Formula; Case; Method; Remark; Result
Si0.5Ge0.5(100)-(2×1) with the dangling bond of each dimer atom saturated by one H; reaction Mo(CO)6 → Mo(CO)5* + CO, 1.22 nm² cell; r2SCAN+rVV10; "this method missed its lab check on barriers; one random arrangement of the alloy"; "activation barrier relative to the adsorbed state 1.38 eV; ΔETS (vs. separated reactants) 0.95 eV"
hydroxylated α-cristobalite SiO2(101) with 4.9 single silanols per nm²; "reaction O-Hf(NEtMe)3* + HCOOH → O-Hf(NEtMe)2(O2CH)* + HNEtMe (co-reactant's ligand exchange; following O-H* + Hf(NEtMe)4 → O-Hf(NEtMe)3* + HNEtMe; the grafted Hf is bonded to one O and one OH of the surface), 1.63 nm² cell"; RPBE//r2SCAN+rVV10; "r2SCAN+rVV10 missed its lab check on barriers; a higher saddle may lie on the way; a lower path may exist; the saddle may be that of another motion"; "Ea from the adsorbed state 0.34 eV; relative energy of the transition state (zero = separated reactants) 0.40 eV"